Within r²SCAN+SOC, F5HgNa2 (P4/mmm, no. 123) is found to have a volume per atom of 17.7 A^3/atom.
ordered Ca5Mg0.5Cd0.5 (I4/mmm, no. 139) was studied in PET-OMat-S (machine-learned potential), where its bulk modulus equals 19 GPa.